DFT results

At the DFT-PBEsol level, tetragonal Ba$_{2}$ZrPbO$_{6}$ [P4/mmm] (-3% uniaxial deformation along [001]) shows a mean transverse strain ε$_{trans}$ of 0.693 %. According to MACE-MPA-0 (machine-learned potential), trigonal Ge$_{3}$C [P3m1] (remark: without LO-TO splitting) has a highest optical phonon frequency at Γ of 509 1/cm. At the DFT-PBE level, a two-dimensional structure of NbTiS$_{4}$ (lattice fixed to that of NbWS$_{4}$) shows a theoretical energy gap of 0.00 eV. According to DFT-PBE, rhombohedral Pd$_{3}$In$_{3}$Sn$_{2}$ [R3m] (at 2 GPa) has a mean atomic volume of 21.9 Å³/atom.